Computed values

trigonal Hf2ZrS6 (P-3m1), +1.5% [1-100] uniaxial strain by r2SCAN+D3(BJ) (remark: without LO-TO splitting) -> highest-frequency Γ mode without LO–TO splitting 351 cm⁻¹
tetragonal LaFePtGe2 (I-4m2) by MACE-MPA-0 (machine-learned potential) (remark: without LO-TO splitting) -> highest-frequency Γ mode without LO–TO splitting 204 cm⁻¹